DFT results

* gas-phase dissociative electron attachment e⁻ + HNEt2 → NEt2 + H⁻, parent molecule: diethylamine: CCSD(T)//ωB97X-D3(BJ) (remark: not checked against measurements) thermochemical threshold energy at 0 K 3.25 eV
* In-Zn-O in the amorphous phase (In:Zn at. ratio 1:5), O atom (neighbours Zn at 1.97 Å (which has 4 O), Zn at 1.97 Å (4 O), Zn at 1.98 Å (4 O), Zn at 2.02 Å (4 O); 2.38 Å from the defect) at interstitial H (charge 0; as H on metal; nearest metals Zn at 1.7 Å, Zn at 1.7 Å, Zn at 2.6 Å, Zn at 2.8 Å and Zn at 2.9 Å): r2SCAN (remark: a learned potential made the glass; this form is never the stable one in HSE06) net s spin on the atom (in its PAW sphere) 0.006 electrons, net p spin on the atom (in its PAW sphere) 0.108 electrons
* non-crystalline InGaZnO4, O atom (bonded to 1 In and 2 Zn; to 1 In and 3 Zn without the defect; 3.24 Å from the defect) at an O vacancy (charge +2; the missing O was bonded to 2 Ga and 1 Zn; nearest metals Zn at 1.6 Å, Ga at 2.3 Å, Ga at 2.3 Å, Ga at 2.6 Å and Ga at 3.2 Å): LAK on r2SCAN geometries (remark: such values missed their lab check; a learned potential made the glass) quadrupole coupling C_Q of ¹⁷O 4.20 MHz
* TiO2 in the anatase structure with Ti-site substitution of 1 Te per 8 f.u., stress-free, space group Cm, the ideal anatase cell's axes a ≤ b: PBEsol (remark: the same calculation in PBEsol on the r2SCAN+rVV10 structure missed its lab check; the gap is narrow, which makes responses unsure) optical permittivity along a 7.54, optical permittivity along b 7.49, optical permittivity along c 6.77
* process V(O)H3(g) + e⁻ → VH3⁺(g, rearranged) + O(g) + 2e⁻: r2SCAN-D4//ωB97X-D3(BJ) (remark: not checked against measurements) thermochemical threshold energy at 0 K 13.67 eV
* gas-phase dissociative ionization e⁻ + BCl(OiPr) → BCl + OiPr⁺ (rearranged) + 2 e⁻: PBE0-D3(BJ)//ωB97X-D3(BJ) (remark: not checked against measurements) thermochemical threshold energy at 0 K 10.03 eV
* Si–O bond cleavage in Si(OH)3-OB(OH)2 (a borosilicate glass cluster model) by HF2⁻ in aqueous solution, explicit solvation by 3 further H2O, 1 mol dm⁻³ etchant, associative mechanism as an alternative to the lowest route found: ωB97M-V/C-PCM//B3LYP-D4 (remark: this method missed its lab check) Gibbs energy barrier at 25 °C (largest rise from the reactants or any minimum reached first) 38.2 kJ/mol
* pre-reaction complex of the gas-phase insertion IrCl(CO)3 + SiCl2 → Ir(SiCl3)(CO)3, S = 0: ωB97X-D3(BJ) entropy at 298 K and 1 bar relative to the separated reactants -175.9 J/(mol K), total Hirshfeld charge on the first reactant's atoms -0.08 e
* OH-terminated α-cristobalite SiO2(101) (single silanols, 4.9 nm⁻²), ordered monolayer of the silanetriol C11H26O3Si (O-H* + R-Si(OH)3 → O-Si(OH)2R* + H2O, R = undecyl), 2.45 molecules/nm², 1 per cell: r2SCAN+rVV10 on rev-vdW-DF2 geometries (remark: not checked against measurements; the silanes aren't cross-linked) reaction energy per molecule (from the uncoated surface and the gas, negative if favourable) -1.51 eV
* layered hexagonal (held flat) GaN with Sr on 12.5% of the cation sites and Ti on 12.5% of the cation sites, stress-free, one quasi-random Ga36Sr6Ti6N48 cell: LDA (remark: not checked against measurements) lattice constant a 3.417 Å, lattice constant c 4.658 Å
* gas-phase dissociative ionization e⁻ + TiMe2 → TiMe⁺ + CH3 + 2 e⁻: r2SCAN-D4//ωB97X-D3(BJ) (remark: not checked against measurements) thermochemical threshold energy at 0 K 9.13 eV
* free-standing (001) slab of tetragonal (P42/nmc) Hf0.5Zr0.5O2 with 6 cation layers, indices in the a, b, c = 3.6, 3.6, 5.2 Å setting, Hf/Zr alternating plane by plane, after adsorption of 3 H2O per side per 26 Å² cell: r2SCAN+rVV10 (remark: not checked against measurements; the film left that phase as it relaxed, and what it became depends on the search; some molecules are loosely bound and turn easily; sensitive to the arrangement of H; the k-mesh can miss a band edge) ionisation energy (mean of both faces) 6.51 eV, electron affinity (mean of both faces) 1.99 eV, computed band gap (counting any surface states) 4.52 eV